Calculated properties

| Formula | System | Theory | Remark | Thermodynamic threshold (T = 0 K) [eV] |
|---|---|---|---|---|
| gas-phase dissociative electron attachment e⁻ + W(CO)4(thf) → W(CO)3(thf)⁻ + CO | thf: tetrahydrofuran | PBE0-D3(BJ)//ωB97X-D3(BJ) | not checked against measurements | 1.11 |
| gas-phase dissociative ionization e⁻ + SeH(NMe2) → SeH + NMe2⁺ (rearranged) + 2 e⁻ | - | B2GP-PLYP-D3(BJ)//ωB97X-D3(BJ) | not checked against measurements | 7.73 |
| gas-phase dissociative electron attachment e⁻ + SeCl(NEt2) → SeCl⁻ + NEt2 | - | CCSD(T)//ωB97X-D3(BJ) | not checked against measurements | -0.05 |
| the gas-phase dissociative electron attachment e⁻ + WO2(NEt2)2 → WO2(NEt2)⁻ + NEt2 | - | B2GP-PLYP-D3(BJ)//ωB97X-D3(BJ) | not checked against measurements | 2.40 |
| gas-phase dissociative ionization e⁻ + ZnHPh → ZnPh⁺ + H + 2 e⁻ | - | CCSD(T)//ωB97X-D3(BJ) | not checked against measurements | 10.51 |
| gas-phase ion-pair formation e⁻ + Mo(NtBu)(NMe2)2 → Mo(NtBu)(NMe2)⁻ + NMe2⁺ (rearranged) + e⁻ | - | B2GP-PLYP-D3(BJ)//ωB97X-D3(BJ) | not checked against measurements; a ground state's spin is unsure; spin-contaminated | 8.42 |
| gas-phase dissociative electron attachment e⁻ + Co(CO)(NO)(PMe3) → Co(CO)(NO)⁻ + PMe3 | - | r2SCAN-D4//ωB97X-D3(BJ) | not checked against measurements | 0.40 |
| gas-phase dissociative ionization e⁻ + Y(OH)(OiPr)2 → Y(OiPr)2 + OH⁺ + 2 e⁻ | - | ωB97M-V//ωB97X-D3(BJ) | not checked against measurements | 18.30 |
| gas-phase electron-impact dissociative ionization ZrF$_{4}$(OH$_{2}$) + e⁻ → F⁺ + ZrF$_{3}$(OH$_{2}$) + 2e⁻ | - | CCSD(T)//ωB97X-D3(BJ) | not checked against measurements | 24.10 |
| the gas-phase dissociative ionization e⁻ + TiCl3(NCO) → TiCl2(NCO) + Cl⁺ + 2 e⁻ | - | CCSD(T)//ωB97X-D3(BJ) | not checked against measurements; some of this molecule's thresholds have a large triples correction | 16.91 |
| gas-phase dissociative ionization e⁻ + CoF(iPr-amd) → CoF + iPr-amd⁺ (rearranged) + 2 e⁻ | iPr-amd: N,N'-diisopropylacetamidinato | B2GP-PLYP-D3(BJ)//ωB97X-D3(BJ) | not checked against measurements; a ground state's spin is unsure | 9.80 |
| gas-phase ion-pair formation e⁻ + Co(CO)2(NO)(SMe2) → Co(CO)2(NO)⁻ + Me2S⁺ + e⁻ | - | r2SCAN-D4//ωB97X-D3(BJ) | not checked against measurements | 7.73 |
| gas-phase dissociative electron attachment e⁻ + CoCp(CO)(NCMe) → CoCp(CO)⁻ + MeCN | NCMe: acetonitrile | PBE0-D3(BJ)//ωB97X-D3(BJ) | not checked against measurements; the double hybrid and the other functionals disagree; a ground state's spin is unsure | -0.37 |
| gas-phase dissociative electron attachment e⁻ + Ti(NHMe)(NMe2)3 → Ti(NHMe)(NMe2)2⁻ + NMe2 | - | ωB97M-V//ωB97X-D3(BJ) | not checked against measurements; a ground state's spin is unsure | 3.26 |
| the gas-phase dissociative ionization e⁻ + CrCp(OH) → Cr(OH)⁺ + Cp + 2 e⁻ | - | r2SCAN-D4//ωB97X-D3(BJ) | not checked against measurements | 10.95 |
| gas-phase dissociative electron attachment e⁻ + As(NH2)(OtBu)2 → As(NH2)(OtBu)⁻ + OtBu | - | PBE0-D3(BJ)//ωB97X-D3(BJ) | not checked against measurements | 2.34 |